Calculated properties

compound, space group, case, method, remark, result
Nb₇Ge, I4/mmm, under uniaxial strain of -3% in the [110] direction, DFT-r2SCAN, -, avg. transverse strain ε_T 1.308 %
AgTiGe₂, P4/nmm, -, DFT-HSE06, -, cell volume per atom 16.5 Å³ per atom
Bi₂MgCaRb₂, P4̄m2, -, PET-OMat-S+D3(BJ) (machine-learned potential), -, elastic tensor component C44 7.30 GPa; Voigt-Reuss-Hill Poisson ratio ν_VRH 0.269; longitudinal acoustic velocity (polycrystalline average) 2.638 km/s; shear sound speed (polycrystalline) 1.483 km/s; Debye temperature (elastic) 146.1 K
Ir5GaAl4, P4/mmm, -, DFT-HSE06, -, elastic tensor component C33 406.1 GPa; elastic tensor component C44 132.1 GPa; Voigt-Reuss-Hill Poisson ratio ν_VRH 0.290; longitudinal acoustic velocity (polycrystalline average) 5.473 km/s; shear sound speed (polycrystalline) 2.977 km/s; Debye temperature (elastic) 416.3 K
SnRuLaSi, P2₁/m, -, DFT-r2SCAN, -, ΔH_f -0.84 eV atom⁻¹
Nb3Ni4, I4/mmm, -0.75% biaxial strain in the (110) plane, DFT-r2SCAN, -, a-axis lattice constant 3.153 Å; lattice constant c 19.23 Å; D_calc 8.920 g/cc; mean nearest-neighbour (NN) spacing 2.563 Å; smallest first-neighbour distance of niobium 2.559 Å; largest Nb–ligand distance in the first coordination shell 3.153 Å
Al₄Se₃S, P3m1, -, r2SCAN+D3(BJ), -, ΔH_f -0.86 eV atom⁻¹
ZnCuO₂, P3m1, under uniaxial strain of -2% in the [11̄00] direction, r2SCAN+rVV10, -, mean density of states in a window of roughly ±0.2 eV centred on E_F 0.654 states/eV per atom; mean Fermi speed 2.237 10⁵ m/s
Ag₂Ce₂O₂TeS, Imma, -, SOGGA, -, magnetization M 0.25 μB/atom
SnZnCu₂S₂Se₂, P1, -, DFT-r2SCAN, -, ΔH_f -0.53 eV atom⁻¹
copper vanadium selenide, Imm2, -, DFT-PBEsol, -, ΔH_f -0.33 eV atom⁻¹
Ga₄AuPdTi₂, Amm2, -, DFT-r2SCAN, -, ΔH_f -0.42 eV atom⁻¹
Sn₄AuP₂, C2/m, -, DFT-r2SCAN, -, mean density of states in a window of roughly ±0.2 eV centred on E_F 0.292 states/eV per atom
BiLi₂RbCl₆, R3̄, -, WC, doubtful: it includes the strain energy of another functional's geometry, ΔH_f -1.59 eV atom⁻¹
Li3Ag2Cu, Amm2, -3% biaxial strain in the (001) plane, optB86b-vdW, -, mean density of states in a window of roughly ±0.2 eV centred on E_F 0.319 states/eV per atom
Ni₂Co₃Rh, Amm2, +2.4% (001) biaxial strain, DFT-PBEsol, -, magnetization M 1.23 μB/atom